Q: What does DFT-r2SCAN give for InAu5Sb2 in P2_1/m?
A: The Vzz(In) is -12.4 ×10²¹ V/m², the indium electric field gradient (EFG) asymmetry parameter is 0.08, the size of the In NMR quadrupolar coupling CQ is 232 MHz, the highest-frequency In NQR line is 38.7 MHz, the Vzz(Sb) is 10.6 ×10²¹ V/m² and the antimony electric field gradient (EFG) asymmetry parameter is 0.11.

Q: What does r²SCAN+U give for Nb2Cu3O8 in P-1?
A: The Vzz(Nb) is 5.98 ×10²¹ V/m², the niobium electric field gradient (EFG) asymmetry parameter is 0.88, the size of the Nb NMR quadrupolar coupling CQ is 46.3 MHz and the highest-frequency Nb NQR line is 7.21 MHz.

Task: estimate the DFT-r2SCAN result for Hf2TiPtN in P4/mmm.
Answer: Vzz(Hf) -25.6 ×10²¹ V/m², hafnium electric field gradient (EFG) asymmetry parameter 0.06, size of the Hf NMR quadrupolar coupling CQ 2089 MHz, highest-frequency Hf NQR line 447 MHz, Vzz(Ti) -9.39 ×10²¹ V/m² and titanium electric field gradient (EFG) asymmetry parameter 0.00

Q: What does r²SCAN+rVV10 give for CsMg4AsP2 in P4/mmm?
A: The Vzz(Cs) is -0.50 ×10²¹ V/m², the cesium electric field gradient (EFG) asymmetry parameter is 0.00, the size of the Cs NMR quadrupolar coupling CQ is 0.041 MHz, the highest-frequency Cs NQR line is 0.009 MHz, the Vzz(Mg) is -2.36 ×10²¹ V/m² and the magnesium electric field gradient (EFG) asymmetry parameter is 0.23.